First-principles data

crystal & space group & system & functional & calculated energy gap [eV] & expt. \\
\hline
BN & F-43m, cubic & at 10 GPa & GW (G0W0 from PBE) & 6.09 & BN (zincblende, F-43m) at ambient pressure: band gap = 6.4 eV (300 K, indirect) \\